Computed values

DFT-PBEsol run on CdAlGaSe₃Te (space group P1), under biaxial strain of +1.5% in the (100) plane finished: computed smallest direct gap = 1.510 eV
B1WC run on ordered Rb₀.₅K₀.₅O (space group C2/c), +1.5% [001] uniaxial strain finished: computed smallest direct gap = 3.674 eV
DFT-HSE06 run on CsPbAlCl6 (space group P312) finished: computed smallest direct gap = 5.180 eV
r²SCAN+D3(BJ) run on Te2Se (space group Pnnm) finished: computed smallest direct gap = 0.467 eV
vdW-DF run on barium orthogermanate (space group I4/mmm) finished: computed smallest direct gap = 2.999 eV
DFT-HSE06 run on KTlGe2Br6 (space group R3) finished: computed smallest direct gap = 3.553 eV
LDA+SOC run on AlSeH (space group P1), in the GaSeH lattice finished: computed smallest direct gap = 2.063 eV
HSEsol run on Sn₃S₅Se (space group P31m) finished: computed smallest direct gap = 2.230 eV